Computed values

r²SCAN+D3(BJ)-ATM predicts that a sheet of PdSe6I2 in P-1 (2 layers) has an IP of 5.68 eV.

HSE predicts that the magnesium beryllium selenide MgBeSe2 in Cm has a formation enthalpy of -1.12 eV atom⁻¹.

GGA-PBEsol predicts that Ca2H3F in Pmc21 has a theoretical bandgap of 3.57 eV.

r²SCAN gives Zr4V8W4C5N3 in Fmm2 a V/N of 12.2 Å3/atom.

optB88-vdW gives a freestanding sheet of PtSSe in Cm (2 layers) a theoretical direct band gap of 0.949 eV.

TM gives Bi substituting for Ti (6-fold site) in Ti3AlN2 in P63/mmc (1 in 24) (remark: doubtful: it includes the strain energy of another functional's geometry) a substitutional energy of 9.53 eV.

GGA-PBEsol gives Co on the Zn site in LiNbO3-type ZnGeO3 (1 in 8) a substitutional energy of 1.91 eV.

HSE gives the neutral Te self-interstitial in tin telluride SnTe2 in P-3m1 (27-atom cell, Te-rich) (remark: doubtful: it includes the strain energy of another functional's geometry) an E_f of 2.32 eV.